First-principles data

Task: estimate the r²SCAN result for Lu5ZrMnCo9Si2 (P3m1).
Answer: G 66 GPa and Young's modulus (Y) 169 GPa